First-principles data

formula & case & method & remark & result \\
\hline
amorphous InGaZnO4 cooled from the melt at 270 K/ps & Ga atom (bonded to 4 O; 3.36 Å from the defect) at interstitial H (charge +1; as a hydroxyl; nearest metals Ga at 2.3 Å, Ga at 2.5 Å, In at 3.2 Å, Ga at 3.4 Å and In at 3.5 Å) & LAK on r²SCAN geometries & such values missed their lab check; a learned potential made the glass; includes a lasting rearrangement of the glass & ⁷¹Ga quadrupole coupling constant (C_Q) 20.7 MHz \\
In-Ga-O in the amorphous phase (In:Ga at. ratio 1:1) & Ga atom (bonded to 5 O; 3.44 Å from the defect) at interstitial H (charge -1; as H on metal; nearest metals In at 1.8 Å, Ga at 2.1 Å, In at 2.3 Å, Ga at 3.3 Å and In at 3.4 Å) & LAK on r²SCAN geometries & such values missed their lab check; a learned potential made the glass; usually not the lowest form at this charge & ⁷¹Ga quadrupole coupling constant (C_Q) -8.4 MHz \\
amorphous-phase Ga2O3 & Ga atom (bonded to 6 O at 1.91 to 2.30 Å), pristine structure from quench run 3 & r²SCAN with semicore states & such values missed their lab check; a learned potential made the glass & ⁷¹Ga quadrupole coupling constant (C_Q) 22.1 MHz \\
amorphous mixed oxide of indium, gallium and zinc in the atomic proportions 1:3:2 & Ga atom (bonded to 4 O at 1.85 to 2.00 Å), pristine structure from quench run 2 & r²SCAN & such values missed their lab check; a learned potential made the glass & ⁷¹Ga quadrupole coupling constant (C_Q) 23.2 MHz; quadrupolar asymmetry parameter η_Q 0.75 \\
amorphous mixed oxide of indium, gallium and zinc in the atomic proportions 2:1:3 & Ga atom (bonded to 5 O; 3.82 Å from the defect) at interstitial H (charge -1; as H on metal; nearest metals In at 1.8 Å, In at 2.5 Å, In at 2.9 Å, In at 3.2 Å and Zn at 3.3 Å) & HSE06 on r²SCAN geometries & such values missed their lab check; a learned potential made the glass; usually not the lowest form at this charge & ⁷¹Ga quadrupole coupling constant (C_Q) 21.0 MHz \\
amorphous In-Ga oxide (In:Ga = 1:2) & Ga atom (bonded to 5 O; 3.39 Å from the defect) at interstitial H (charge -1; as a hydroxyl; nearest metals In at 2.6 Å, In at 2.8 Å, Ga at 2.9 Å, Ga at 3.0 Å and Ga at 3.4 Å) & HSE06 on r²SCAN geometries & such values missed their lab check; a learned potential made the glass; metals trap two of the electrons, and in HSE06 such forms are almost never as stable as charge +1; the sign means little, as η is near 1 & ⁷¹Ga quadrupole coupling constant (C_Q) 13.5 MHz \\
amorphous mixed oxide of indium, gallium and zinc in the atomic proportions 2:1:1 & Ga atom (bonded to 4 O at 1.82 to 1.88 Å), pristine structure from quench run 3 & r²SCAN & such values missed their lab check; a learned potential made the glass & ⁷¹Ga quadrupole coupling constant (C_Q) 17.9 MHz; quadrupolar asymmetry parameter η_Q 0.37 \\
amorphous In-Ga-Zn oxide (In:Ga:Zn = 1:2:1) & Ga atom (bonded to 4 O; 2.43 Å from the defect) at interstitial H (charge -1; as H on metal; nearest metals Ga at 1.6 Å, Ga at 2.4 Å, Ga at 2.7 Å, Ga at 2.8 Å and Zn at 3.4 Å) & r²SCAN & such values missed their lab check; a learned potential made the glass; usually not the lowest form at this charge & ⁷¹Ga quadrupole coupling constant (C_Q) 20.3 MHz; quadrupolar asymmetry parameter η_Q 0.44 \\
amorphous In-Ga-Zn oxide (In:Ga:Zn = 1:1:2) & Ga atom (bonded to 4 O; 3.60 Å from the defect) at an O vacancy holding one H (charge +1; as H on metal; the missing O was bonded to 1 In and 3 Zn; nearest metals Zn at 1.8 Å, In at 2.1 Å, Zn at 2.3 Å, Zn at 2.5 Å and Zn at 3.6 Å) & r²SCAN & such values missed their lab check; a learned potential made the glass; the sign means little, as η is near 1 & ⁷¹Ga quadrupole coupling constant (C_Q) 17.3 MHz; quadrupolar asymmetry parameter η_Q 0.99 \\
amorphous mixed oxide of indium, gallium and zinc in the atomic proportions 3:1:2 & Ga atom (bonded to 4 O at 1.81 to 1.91 Å), pristine structure from quench run 7 & r²SCAN with semicore states & such values missed their lab check; a learned potential made the glass & ⁷¹Ga quadrupole coupling constant (C_Q) 27.0 MHz \\
amorphous mixed oxide of indium, gallium and zinc in the atomic proportions 1:4:1 & Ga atom (bonded to 5 O; to 4 O without the defect; 1.83 Å from the defect) at an O vacancy (charge +2; the missing O was bonded to 3 Ga; nearest metals Ga at 1.8 Å, Ga at 2.1 Å, Ga at 2.3 Å, In at 2.8 Å and Ga at 3.3 Å) & LAK on r²SCAN geometries & such values missed their lab check; a learned potential made the glass; includes a lasting rearrangement of the glass & ⁷¹Ga quadrupole coupling constant (C_Q) -13.0 MHz \\
Ga-Zn-O in the amorphous phase (Ga:Zn at. ratio 1:2) & Ga atom (bonded to 4 O; 3.83 Å from the defect) at an O vacancy holding two H (charge +2; as one H on metal and a hydroxyl; the missing O was bonded to 2 Ga and 1 Zn; nearest metals Ga at 1.8 Å, Ga at 1.9 Å, Zn at 2.3 Å, Zn at 2.7 Å and Zn at 3.6 Å) & r²SCAN & such values missed their lab check; a learned potential made the glass & ⁷¹Ga quadrupole coupling constant (C_Q) 9.4 MHz; quadrupolar asymmetry parameter η_Q 0.68 \\